Relaxed structures from a DFT study of these cases:
- an O vacancy with added H near the interface of SiO2 on the polar faces of 4H-SiC
- an O vacancy near the interface of SiO2 on the polar faces of 4H-SiC

They can include metastable forms and reference structures, such as a clean host or a free molecule. Learned potentials proposed many of the starting structures, and made any amorphous part.

A periodic cell (C91H9O62Si120, charge +3), relaxed in r2SCAN:
282
Lattice="11.0972 0 0 -0.4268 11.089 0 -0.8096 0.6209 25.9901" pbc="T T T"
C 4.074 4.641 0.514
C 4.938 1.644 0.642
C 3.186 7.632 0.632
C 7.969 1.044 0.729
C 0.982 5.308 0.724
C 6.167 6.867 0.7
C 8.276 9.041 0.675
C 2.327 10.563 0.746
C 10.859 0.119 0.754
C 1.895 2.388 0.754
C 10.021 3.061 0.777
C 7.043 3.895 0.776
C 9.187 6.072 0.82
C 0.189 8.294 0.795
C 5.316 9.823 0.771
Si 3.631 2.904 1.237
Si 2.763 5.86 1.171
Si 6.606 2.181 1.341
Si 5.752 5.136 1.3
Si 7.861 7.332 1.345
Si 4.89 8.092 1.333
Si 1.902 8.823 1.338
Si 7.041 10.328 1.27
Si 1.469 0.666 1.371
Si 0.615 3.584 1.379
Si 8.744 4.323 1.394
Si -0.218 6.591 1.432
Si 9.988 9.506 1.364
Si 4.042 11.046 1.353
Si 9.64 1.371 1.489
C 2.757 5.847 3.125
C 6.602 2.153 3.231
C 3.627 2.902 3.163
C 5.737 5.115 3.197
C 7.883 7.326 3.23
C 4.886 8.077 3.217
C 1.911 8.809 3.228
C 7.041 10.315 3.189
C 4.041 11.039 3.235
C 1.475 0.671 3.254
C 9.609 1.392 3.326
C 0.625 3.613 3.259
C 8.743 4.358 3.265
C -0.215 6.576 3.287
C 10.004 9.525 3.25
Si 3.19 1.181 3.849
Si 5.317 3.389 3.837
Si 2.347 4.129 3.816
Si 7.446 5.599 3.85
Si 4.455 6.345 3.819
Si 1.503 7.076 3.846
Si 6.598 8.575 3.832
Si 6.176 0.432 3.853
Si 0.217 1.899 3.913
Si 8.305 2.635 3.885
Si 10.452 4.848 3.887
Si 9.588 7.809 3.881
Si 3.612 9.31 3.858
Si 0.624 10.03 3.87
Si 8.733 10.755 3.89
C 5.318 3.382 5.744
C 2.348 4.128 5.735
C 7.448 5.598 5.747
C 4.459 6.345 5.729
C 1.498 7.077 5.749
C 6.595 8.567 5.738
C 6.173 0.418 5.753
C 3.188 1.174 5.76
C 0.206 1.899 5.795
C 8.302 2.633 5.772
C 10.449 4.852 5.773
C 9.59 7.811 5.771
C 3.611 9.306 5.76
C 0.626 10.032 5.774
C 8.729 10.757 5.779
Si 1.486 0.67 6.395
Si 9.584 1.397 6.378
Si 6.59 2.139 6.369
Si 3.617 2.895 6.378
Si 0.645 3.631 6.375
Si 8.733 4.363 6.366
Si 5.734 5.113 6.353
Si 2.767 5.846 6.375
Si -0.211 6.582 6.366
Si 7.87 7.329 6.356
Si 4.888 8.068 6.363
Si 1.911 8.801 6.384
Si 10.016 9.535 6.39
Si 7.019 10.279 6.386
Si 4.04 11.027 6.382
C 5.73 5.112 8.247
C 7.866 7.333 8.243
C 1.482 0.673 8.301
C 9.581 1.393 8.265
C 6.585 2.129 8.265
C 3.616 2.888 8.291
C 0.647 3.63 8.267
C 8.735 4.359 8.256
C 2.763 5.844 8.285
C -0.209 6.587 8.256
C 4.888 8.065 8.271
C 1.908 8.801 8.291
C 10.015 9.54 8.289
C 7.017 10.28 8.292
C 4.036 11.022 8.293
Si 10.041 3.11 8.844
Si 6.995 3.861 8.832
Si 9.167 6.115 8.822
Si 7.876 0.919 8.902
Si 4.885 1.654 8.928
Si 1.914 2.403 8.919
Si 4.037 4.611 8.911
Si 1.057 5.349 8.903
Si 6.166 6.831 8.88
Si 3.189 7.568 8.911
Si 0.198 8.306 8.902
Si 8.301 9.046 8.891
Si 5.308 9.784 8.911
Si 2.333 10.526 8.915
Si -0.659 11.269 8.902
C 10.052 3.096 10.725
C 6.987 3.851 10.696
C 9.166 6.117 10.682
C 7.876 0.918 10.835
C 1.91 2.41 10.849
C 4.04 4.611 10.836
C 1.054 5.345 10.829
C 6.166 6.827 10.794
C 3.188 7.569 10.834
C 0.188 8.305 10.819
C 8.3 9.042 10.802
C 5.306 9.78 10.835
C 2.326 10.528 10.828
C -0.664 11.278 10.822
C 4.882 1.651 10.875
Si 8.731 4.357 11.104
Si 1.476 0.681 11.418
Si 9.582 1.426 11.423
Si 6.605 2.17 11.436
Si 0.607 3.627 11.444
Si 5.771 5.09 11.392
Si -0.255 6.561 11.394
Si 7.884 7.292 11.372
Si 1.896 8.8 11.425
Si 10.004 9.552 11.399
Si 7.02 10.266 11.411
Si 3.607 2.904 11.493
Si 2.765 5.844 11.454
Si 4.897 8.052 11.454
Si 4.025 11.002 11.472
C 8.742 4.339 12.837
C 1.475 0.683 13.321
C 5.816 5.074 13.294
C -0.279 6.535 13.311
C 7.907 7.261 13.286
C 1.873 8.799 13.318
C 9.995 9.578 13.331
C 7.013 10.248 13.324
C 6.621 2.173 13.385
C 0.563 3.633 13.437
C 2.78 5.856 13.377
C 4.912 8.039 13.421
C 4.025 10.982 13.429
C 9.567 1.453 13.495
C 3.589 2.921 13.484
Si 7.632 5.435 13.804
Si 9.597 7.804 13.826
Si 6.179 0.423 13.915
Si 0.215 1.893 13.942
Si 8.339 2.898 13.895
Si 10.189 4.803 13.866
Si 4.546 6.28 13.937
Si 1.423 7.068 13.917
Si 6.652 8.48 13.942
Si 0.62 10.04 13.907
Si 8.681 10.784 13.882
Si 3.182 1.158 13.973
Si 5.355 3.404 13.977
Si 2.26 4.194 14.046
Si 3.562 9.212 14.032
C 8.714 4.416 15.168
H 1.269 7.134 15.372
O 9.585 7.974 15.471
O 6.27 0.385 15.565
O 2.994 1.036 15.635
O 5.535 3.582 15.632
O 4.765 6.119 15.585
O 6.981 8.441 15.611
O 0.652 10.205 15.577
O 0.453 1.647 15.749
O 2.026 4.453 15.685
O 3.337 8.963 15.661
O 8.388 10.544 15.773
Si 8.456 8.842 16.18
Si 1.627 0.469 16.267
H 8.688 4.464 16.255
H -0.179 1.894 16.51
Si 5.196 4.876 16.536
Si 7 11.257 16.625
Si 2.448 5.122 17.095
O 2.55 6.729 17.132
Si 3.147 8.24 17.103
O 7.927 1.589 17.177
O 3.905 4.486 17.464
O 6.275 5.278 17.681
O 4.638 8.229 17.733
O 8.861 8.876 17.714
O 6.506 10.241 17.758
O 1.278 11.495 17.869
O 10.329 1.846 17.968
O 2.136 9.072 18.066
O 1.506 4.599 18.317
Si 8.785 2.19 18.417
H -0.108 2.086 18.642
O 8.677 3.789 18.581
Si 5.77 9.007 18.55
O 9.09 6.447 18.717
O 6.88 7.926 19.005
Si 8.507 7.932 18.98
Si 1.535 10.275 18.958
Si 5.923 5.263 19.285
O 2.928 2.66 19.448
Si 4.477 2.521 19.505
Si 8.74 5.1 19.547
O 5.083 1.09 19.607
O 5.476 3.688 19.62
O 8.304 1.417 19.736
Si 1.818 3.857 19.713
H 4.85 6.147 19.715
O 0.129 10.027 19.692
O 5.09 9.62 19.865
O 2.629 10.665 20.099
O 0.483 3.076 20.185
O 7.265 5.364 20.162
O 9.105 8.596 20.296
Si 4.2 10.802 20.449
O 9.795 4.892 20.729
O 2.434 4.755 20.901
Si -0.951 9.696 20.87
Si 8.729 1.174 21.296
O 9.3 10.996 21.315
Si -0.511 3.648 21.392
O 9.565 2.483 21.737
O 1.027 6.735 21.776
O 4.575 11.014 21.975
O -0.197 9.057 22.128
O 7.377 1.045 22.163
Si 1.667 5.328 22.247
O 0.473 4.228 22.534
Si 0.19 7.659 22.823
Si 5.663 11.63 23.043
O 9.955 6.814 23.215
O 2.565 5.591 23.535
O 5.251 1.629 23.84
O 8.864 4.454 24.07
O 1.151 7.918 24.087
O 4.051 3.71 24.19
O 6.145 10.613 24.164
O 2.643 1.567 24.341
O 9.791 2.044 24.303
O 5.107 5.983 24.318
O 3.953 8.177 24.26
O 6.69 8.244 24.272
O 2.405 10.113 24.313
O 8.694 10.414 24.304
O 0.008 11.233 24.32
Si 9.584 5.88 24.487
Si 3.701 5.191 24.641
Si 4.069 2.225 24.761
Si 5.339 7.511 24.828
Si 2.467 8.566 24.784
Si 7.311 9.684 24.808
Si 1.51 11.312 24.896
Si 9.646 11.636 24.886
Si 8.818 3.126 25.044
O 7.474 2.124 25.312
O -0.089 5.68 25.28
O 8.525 6.743 25.357
H 1.006 3.02 25.648
H 6.272 4.51 25.671
H -0.639 8.866 25.69
H 4.475 10.451 25.667

A periodic cell (C91H9O62Si120, charge +1), relaxed in r2SCAN:
282
Lattice="11.0972 0 0 -0.4268 11.089 0 -0.8096 0.6209 25.9901" pbc="T T T"
C 4.076 4.632 0.496
C 4.946 1.629 0.633
C 3.187 7.625 0.622
C 10.863 0.112 0.748
C 7.971 1.039 0.726
C 1.898 2.38 0.747
C 0.985 5.299 0.716
C 6.172 6.861 0.692
C 8.288 9.028 0.687
C 2.33 10.558 0.743
C 10.025 3.05 0.769
C 7.045 3.888 0.768
C 9.195 6.064 0.806
C 0.196 8.288 0.791
C 5.317 9.814 0.769
Si 3.64 2.894 1.219
Si 2.768 5.851 1.156
Si 6.606 2.173 1.336
Si 5.752 5.128 1.284
Si 7.866 7.321 1.34
Si 4.892 8.084 1.323
Si 1.908 8.817 1.33
Si 7.045 10.32 1.257
Si 4.046 11.04 1.347
Si 1.472 0.66 1.364
Si 0.617 3.576 1.369
Si 8.749 4.315 1.38
Si -0.213 6.584 1.422
Si 9.995 9.499 1.362
Si 9.644 1.364 1.481
C 2.761 5.842 3.115
C 1.478 0.667 3.248
C 6.604 2.15 3.226
C 3.63 2.897 3.152
C 5.739 5.111 3.187
C 7.886 7.319 3.225
C 4.889 8.072 3.209
C 1.915 8.805 3.221
C 10.01 9.521 3.247
C 7.044 10.311 3.181
C 4.044 11.034 3.23
C 9.612 1.387 3.319
C 0.628 3.608 3.251
C 8.746 4.354 3.254
C -0.211 6.571 3.278
Si 6.18 0.428 3.847
Si 3.194 1.177 3.843
Si 5.319 3.385 3.83
Si 2.35 4.124 3.808
Si 7.448 5.593 3.842
Si 4.458 6.34 3.811
Si 1.507 7.072 3.839
Si 6.602 8.57 3.824
Si 0.22 1.895 3.907
Si 8.308 2.631 3.878
Si 10.456 4.843 3.88
Si 9.592 7.804 3.876
Si 3.615 9.306 3.852
Si 0.629 10.026 3.867
Si 8.736 10.75 3.885
C 6.176 0.417 5.745
C 5.319 3.38 5.735
C 2.35 4.126 5.726
C 7.45 5.595 5.738
C 4.461 6.343 5.72
C 1.501 7.075 5.74
C 6.597 8.565 5.728
C 3.19 1.173 5.752
C 0.208 1.898 5.787
C 8.305 2.631 5.763
C 10.452 4.851 5.764
C 9.593 7.809 5.763
C 3.613 9.305 5.752
C 0.629 10.031 5.767
C 8.732 10.755 5.771
Si 5.736 5.111 6.348
Si 1.488 0.67 6.394
Si 9.587 1.396 6.376
Si 6.592 2.138 6.365
Si 3.619 2.894 6.375
Si 0.647 3.629 6.372
Si 8.736 4.361 6.361
Si 2.769 5.845 6.371
Si -0.207 6.581 6.363
Si 7.872 7.327 6.35
Si 4.89 8.067 6.358
Si 1.913 8.8 6.381
Si 10.019 9.534 6.387
Si 7.022 10.278 6.382
Si 4.042 11.027 6.378
C 8.738 4.359 8.245
C 5.731 5.114 8.237
C -0.205 6.587 8.247
C 7.868 7.334 8.231
C 1.483 0.675 8.293
C 9.583 1.394 8.257
C 6.586 2.13 8.255
C 3.617 2.89 8.282
C 0.649 3.631 8.259
C 2.764 5.845 8.276
C 4.889 8.067 8.259
C 1.909 8.803 8.281
C 10.018 9.541 8.28
C 7.019 10.282 8.282
C 4.037 11.025 8.283
Si 10.045 3.109 8.847
Si 6.998 3.863 8.827
Si 9.169 6.116 8.818
Si 7.879 0.921 8.903
Si 4.886 1.657 8.929
Si 1.915 2.405 8.923
Si 4.037 4.612 8.91
Si 1.059 5.349 8.907
Si 6.168 6.834 8.875
Si 3.19 7.569 8.909
Si 0.2 8.308 8.901
Si 8.304 9.048 8.888
Si 5.31 9.787 8.908
Si 2.335 10.529 8.914
Si -0.659 11.271 8.905
C 10.054 3.097 10.719
C 6.99 3.857 10.681
C 9.169 6.12 10.671
C 7.879 0.924 10.826
C 1.91 2.415 10.841
C 4.039 4.615 10.825
C 1.055 5.346 10.826
C 6.167 6.834 10.777
C 3.188 7.573 10.822
C 0.189 8.308 10.808
C 8.302 9.046 10.79
C 5.306 9.787 10.821
C 2.326 10.534 10.815
C -0.666 11.282 10.813
C 4.881 1.659 10.865
Si 8.735 4.359 11.1
Si 1.474 0.687 11.426
Si 9.585 1.43 11.447
Si 6.606 2.178 11.433
Si 5.772 5.097 11.384
Si -0.253 6.564 11.394
Si 7.885 7.296 11.367
Si 4.898 8.059 11.45
Si 1.897 8.808 11.424
Si 10.005 9.557 11.402
Si 7.021 10.272 11.408
Si 3.604 2.91 11.505
Si 0.606 3.625 11.465
Si 2.767 5.849 11.459
Si 4.024 11.01 11.472
C 8.744 4.344 12.828
C 1.472 0.69 13.3
C 5.817 5.085 13.265
C -0.279 6.541 13.301
C 7.907 7.266 13.267
C 1.875 8.81 13.304
C 9.996 9.581 13.318
C 7.015 10.255 13.305
C 6.619 2.189 13.364
C 0.559 3.628 13.435
C 2.784 5.867 13.372
C 4.912 8.05 13.396
C 4.027 10.995 13.413
C 9.571 1.455 13.487
C 3.584 2.933 13.483
Si 7.63 5.439 13.794
Si 9.596 7.811 13.819
Si 6.182 0.438 13.896
Si 8.343 2.9 13.888
Si 10.194 4.803 13.863
Si 4.56 6.293 13.941
Si 1.427 7.082 13.912
Si 6.649 8.487 13.928
Si 0.623 10.056 13.909
Si 8.682 10.787 13.898
Si 3.17 1.163 13.982
Si 0.223 1.885 14.039
Si 5.353 3.423 13.977
Si 3.563 9.227 14.027
Si 2.244 4.211 14.064
C 8.708 4.427 15.155
H 1.258 7.164 15.359
O 6.297 0.424 15.532
O 9.568 7.968 15.458
O 2.97 1.022 15.616
O 5.563 3.638 15.599
O 4.838 6.162 15.562
O 6.971 8.438 15.585
O 3.35 8.983 15.641
O 0.641 10.219 15.56
O 0.412 1.657 15.733
O 1.964 4.523 15.672
O 8.391 10.527 15.731
Si 1.558 0.534 16.249
H 8.671 4.476 16.241
Si 8.438 8.836 16.177
Si 5.216 4.905 16.554
Si 6.999 11.283 16.61
O 8.098 1.567 17.101
Si 2.416 5.184 17.098
O 2.515 6.801 17.091
Si 3.153 8.293 17.11
H -0.341 1.976 17.288
O 3.877 4.594 17.389
O 6.271 5.284 17.714
O 4.649 8.284 17.724
O 8.845 8.852 17.705
O 6.552 10.247 17.718
O 1.195 11.506 17.848
O 2.154 9.141 18.056
O 10.378 1.942 18.209
O 1.512 4.652 18.333
Si 8.696 2.202 18.448
O 8.604 3.784 18.568
Si 5.737 9.096 18.577
O 8.999 6.439 18.714
Si 4.684 2.289 18.926
H -0.096 2.368 18.951
Si 8.458 7.937 18.991
Si 1.557 10.342 18.964
O 6.85 8.037 19.082
O 2.982 2.583 19.23
Si 5.811 5.151 19.332
Si 1.984 3.731 19.617
Si 8.643 5.099 19.553
O 8.277 1.35 19.721
O 5.271 3.702 19.66
H 4.873 6.217 19.685
O 0.134 10.035 19.677
O 5.043 9.814 19.798
O 0.512 3.039 20.084
O 7.197 5.334 20.193
O 2.6 10.672 20.153
O 4.986 1.333 20.296
O 9.144 8.558 20.289
Si 4.163 10.919 20.588
O 9.77 4.845 20.67
Si -0.923 9.672 20.846
O 2.451 4.662 20.87
Si 8.71 1.116 21.288
Si -0.496 3.607 21.29
O 9.299 10.95 21.317
O 9.579 2.434 21.663
O 1.061 6.68 21.759
O -0.164 9.023 22.107
O 4.603 10.661 22.135
O 7.39 0.941 22.191
Si 1.689 5.243 22.174
O 0.46 4.176 22.463
Si 0.227 7.618 22.782
Si 5.642 11.519 23.036
O 9.982 6.79 23.198
O 2.551 5.495 23.511
O 5.226 1.547 23.81
O 8.852 4.452 24.076
O 1.173 7.883 24.067
O 4.147 3.696 24.221
O 9.761 2.025 24.289
O 5.1 5.991 24.304
O 3.959 8.188 24.263
O 6.698 8.243 24.271
O 2.392 10.11 24.317
O 8.73 10.369 24.32
O 6.187 10.652 24.273
O 0.013 11.248 24.316
O 2.635 1.585 24.355
Si 9.597 5.871 24.468
Si 3.708 5.168 24.605
Si 4.095 2.197 24.734
Si 5.34 7.513 24.813
Si 2.466 8.561 24.767
Si 7.333 9.67 24.822
Si 1.513 11.32 24.889
Si 9.645 11.626 24.875
Si 8.805 3.119 25.032
O 7.451 2.141 25.315
O -0.085 5.657 25.277
O 8.553 6.753 25.346
H 1.008 3.012 25.641
H 6.267 4.497 25.664
H -0.634 8.862 25.685
H 4.477 10.445 25.666

A periodic cell (C91H9O62Si120, charge +2, net moment 1 μB), relaxed in r2SCAN:
282
Lattice="11.0972 0 0 -0.4268 11.089 0 -0.8096 0.6209 25.9901" pbc="T T T"
C 4.074 4.643 0.511
C 4.941 1.644 0.646
C 3.185 7.634 0.632
C 7.97 1.047 0.734
C 0.983 5.309 0.726
C 6.167 6.87 0.702
C 8.277 9.044 0.679
C 2.328 10.565 0.75
C 10.861 0.122 0.757
C 1.896 2.39 0.756
C 10.022 3.061 0.782
C 7.043 3.897 0.778
C 9.19 6.075 0.816
C 0.191 8.297 0.797
C 5.317 9.825 0.772
Si 3.634 2.905 1.233
Si 2.764 5.861 1.169
Si 6.605 2.183 1.343
Si 5.75 5.138 1.296
Si 7.862 7.334 1.342
Si 4.89 8.094 1.331
Si 1.904 8.825 1.337
Si 7.042 10.33 1.268
Si 1.47 0.668 1.372
Si 0.615 3.586 1.38
Si 8.746 4.326 1.391
Si -0.217 6.593 1.431
Si 9.988 9.509 1.364
Si 4.043 11.05 1.353
Si 9.642 1.373 1.491
C 2.757 5.85 3.127
C 6.601 2.157 3.234
C 3.626 2.905 3.164
C 5.736 5.118 3.198
C 7.883 7.329 3.23
C 4.885 8.08 3.217
C 1.91 8.812 3.23
C 7.04 10.318 3.191
C 4.041 11.042 3.237
C 1.475 0.674 3.257
C 9.609 1.395 3.329
C 0.625 3.616 3.262
C 8.742 4.362 3.265
C -0.215 6.579 3.288
C 10.004 9.528 3.252
Si 5.316 3.393 3.838
Si 2.346 4.132 3.817
Si 7.445 5.602 3.849
Si 4.454 6.348 3.819
Si 1.502 7.079 3.847
Si 6.598 8.578 3.832
Si 6.176 0.435 3.855
Si 3.19 1.184 3.85
Si 0.217 1.902 3.915
Si 8.304 2.638 3.886
Si 10.452 4.851 3.888
Si 9.588 7.812 3.882
Si 3.611 9.313 3.859
Si 0.623 10.033 3.872
Si 8.732 10.757 3.892
C 5.316 3.386 5.746
C 2.346 4.131 5.737
C 7.446 5.602 5.748
C 4.457 6.349 5.73
C 6.593 8.571 5.738
C 6.171 0.422 5.755
C 3.186 1.178 5.762
C 0.204 1.903 5.798
C 8.3 2.637 5.773
C 10.447 4.856 5.774
C 1.496 7.081 5.751
C 9.588 7.814 5.772
C 3.609 9.31 5.762
C 0.624 10.036 5.776
C 8.727 10.761 5.78
Si 1.484 0.675 6.399
Si 9.582 1.401 6.382
Si 6.588 2.143 6.372
Si 3.615 2.899 6.381
Si 0.643 3.635 6.378
Si 8.731 4.367 6.368
Si 5.732 5.117 6.355
Si 2.765 5.85 6.377
Si -0.213 6.586 6.369
Si 7.868 7.333 6.357
Si 4.886 8.072 6.365
Si 1.908 8.805 6.387
Si 10.013 9.539 6.393
Si 7.017 10.283 6.388
Si 4.037 11.032 6.385
C 5.726 5.117 8.248
C 7.863 7.338 8.243
C 1.478 0.678 8.304
C 9.577 1.397 8.268
C 6.581 2.134 8.266
C 3.612 2.893 8.293
C 0.644 3.634 8.269
C 8.732 4.363 8.257
C 2.759 5.849 8.287
C -0.212 6.592 8.258
C 4.884 8.07 8.271
C 1.904 8.806 8.293
C 10.011 9.545 8.291
C 7.013 10.285 8.293
C 4.032 11.028 8.295
Si 10.038 3.114 8.85
Si 6.992 3.866 8.835
Si 9.163 6.119 8.825
Si 7.872 0.924 8.908
Si 4.881 1.659 8.934
Si 1.91 2.408 8.925
Si 4.033 4.616 8.915
Si 1.053 5.354 8.909
Si 6.162 6.837 8.882
Si 3.185 7.573 8.915
Si 0.194 8.312 8.906
Si 8.298 9.051 8.895
Si 5.305 9.789 8.915
Si 2.329 10.532 8.92
Si -0.664 11.273 8.908
C 10.047 3.1 10.728
C 6.982 3.856 10.696
C 9.161 6.122 10.683
C 7.871 0.924 10.838
C 4.033 4.617 10.836
C 1.049 5.35 10.833
C 6.161 6.834 10.791
C 3.182 7.575 10.834
C 0.182 8.31 10.82
C 8.295 9.047 10.803
C 5.301 9.787 10.834
C 2.32 10.535 10.828
C -0.671 11.283 10.825
C 4.876 1.658 10.877
C 1.904 2.416 10.851
Si 8.726 4.361 11.108
Si 1.47 0.687 11.425
Si 9.576 1.431 11.437
Si 6.599 2.176 11.444
Si 5.766 5.097 11.393
Si -0.261 6.566 11.399
Si 7.878 7.298 11.375
Si 1.891 8.807 11.43
Si 9.998 9.558 11.407
Si 7.014 10.272 11.417
Si 3.6 2.911 11.504
Si 0.601 3.631 11.455
Si 2.76 5.85 11.462
Si 4.892 8.059 11.457
Si 4.02 11.009 11.477
C 8.735 4.342 12.839
C 1.467 0.69 13.321
C 5.81 5.082 13.284
C -0.286 6.541 13.31
C 7.9 7.266 13.282
C 1.867 8.807 13.317
C 9.987 9.583 13.334
C 7.007 10.254 13.324
C 6.613 2.181 13.389
C 0.555 3.637 13.441
C 2.775 5.865 13.382
C 4.905 8.049 13.413
C 4.018 10.99 13.426
C 9.559 1.456 13.503
C 3.579 2.929 13.488
Si 7.624 5.44 13.805
Si 9.589 7.809 13.83
Si 6.172 0.429 13.921
Si 8.331 2.904 13.903
Si 10.182 4.808 13.87
Si 4.547 6.292 13.943
Si 1.417 7.077 13.92
Si 6.644 8.485 13.944
Si 0.614 10.047 13.912
Si 8.671 10.786 13.906
Si 3.174 1.165 13.978
Si 0.209 1.896 13.963
Si 5.346 3.418 13.985
Si 3.556 9.22 14.038
Si 2.249 4.206 14.064
C 8.704 4.426 15.17
H 1.251 7.151 15.369
O 9.571 7.972 15.471
O 6.263 0.38 15.565
O 2.982 1.032 15.629
O 5.53 3.62 15.621
O 4.802 6.155 15.576
O 6.97 8.437 15.604
O 0.643 10.21 15.575
O 1.995 4.477 15.689
O 3.331 8.976 15.659
O 0.443 1.647 15.753
O 8.376 10.533 15.768
Si 8.44 8.835 16.191
Si 1.621 0.471 16.28
H 8.673 4.475 16.256
H -0.179 1.897 16.545
Si 5.208 4.91 16.55
Si 6.975 11.251 16.645
Si 2.42 5.151 17.111
O 2.505 6.764 17.104
Si 3.145 8.255 17.113
O 7.948 1.575 17.163
O 3.893 4.57 17.437
O 6.286 5.272 17.695
O 4.642 8.222 17.719
O 8.846 8.863 17.72
O 6.491 10.227 17.765
O 10.35 1.872 17.943
O 1.26 11.494 17.873
O 2.15 9.102 18.072
O 1.515 4.606 18.338
Si 8.797 2.187 18.403
O 8.68 3.782 18.545
H -0.091 2.135 18.618
Si 5.742 9.003 18.585
O 9.065 6.437 18.717
Si 4.554 2.417 18.948
O 6.87 7.944 19.039
Si 8.488 7.92 18.993
Si 1.548 10.296 18.983
Si 5.895 5.135 19.313
O 2.984 2.614 19.361
Si 8.725 5.077 19.537
O 5.121 1.071 19.648
O 5.43 3.614 19.599
O 8.352 1.396 19.72
Si 1.919 3.768 19.685
H 4.882 6.1 19.727
O 0.126 10.023 19.688
O 5.033 9.594 19.883
O 2.614 10.671 20.137
O 0.534 3.031 20.16
O 7.262 5.304 20.169
O 9.119 8.575 20.3
Si 4.203 10.853 20.45
O 9.819 4.855 20.684
O 2.459 4.714 20.888
Si -0.943 9.682 20.867
Si 8.745 1.165 21.288
Si -0.468 3.617 21.338
O 9.299 10.97 21.332
O 9.601 2.462 21.725
O 1.055 6.716 21.767
O 4.587 10.959 22.001
O -0.179 9.04 22.122
O 7.4 1.036 22.168
Si 1.691 5.291 22.207
O 0.481 4.213 22.508
Si 0.214 7.638 22.803
Si 5.667 11.619 23.022
O 9.975 6.8 23.208
O 2.565 5.562 23.524
O 5.265 1.606 23.858
O 8.855 4.46 24.084
O 1.161 7.904 24.084
O 4.09 3.709 24.212
O 6.164 10.624 24.171
O 9.788 2.046 24.309
O 5.108 5.989 24.322
O 3.957 8.185 24.267
O 6.697 8.244 24.282
O 2.402 10.113 24.321
O 8.71 10.403 24.318
O 0.013 11.243 24.325
O 2.649 1.575 24.353
Si 9.595 5.879 24.48
Si 3.703 5.188 24.626
Si 4.086 2.218 24.756
Si 5.341 7.515 24.826
Si 2.466 8.565 24.778
Si 7.316 9.688 24.806
Si 1.515 11.318 24.896
Si 9.649 11.639 24.886
Si 8.816 3.128 25.045
O 7.473 2.13 25.322
O -0.084 5.669 25.286
O 8.548 6.757 25.356
H 1.006 3.022 25.651
H 6.269 4.509 25.673
H -0.637 8.868 25.692
H 4.478 10.456 25.668
